Formula; Space group; Method; Atomic volume [Å^3/atom]
TlAsF6; #148; DFT (r2SCAN); 15.2